DFT results

With DFT-HSE06, we obtain for tetragonal BaCN2 an electronic permittivity of 3.59, a lowest optical vibration at Γ of 90 cm⁻¹ and a highest vibration at Γ, with the longitudinal shift of 2112 cm⁻¹. Calculations on CdIr2Te4 (Fd-3m, No. 227) with DFT-r2SCAN yield an electronic permittivity of 14.40. With DFT-r2SCAN, we obtain for Cd2ZrF8·6H2O (C2/c, No. 15) an electronic permittivity of 2.34. With DFT-r2SCAN, we obtain for Ca5MgP4 (P21/m, No. 11) an electronic permittivity of 7.26. With DFT-HSE06, we obtain for NaLaO(OH)2 (Fmmm, No. 69) an electronic permittivity of 2.77, a lowest optical vibration at Γ of -419 cm⁻¹ and a highest vibration at Γ, with the longitudinal shift of 3909 cm⁻¹. With DFT-r2SCAN, we obtain for SrZnPF (P4/nmm, No. 129) an electronic permittivity of 6.24, a lowest optical vibration at Γ of 76 cm⁻¹, a highest vibration at Γ, with the longitudinal shift of 387 cm⁻¹, a lowest polar vibration of 76 cm⁻¹ and a static birefringence of 0.60. Calculations on K3AsSe3 (P213) with DFT-r2SCAN yield an electronic permittivity of 3.85. With DFT-r2SCAN, we obtain for NaPt2S3 (R-3m) an electronic permittivity of 8.84.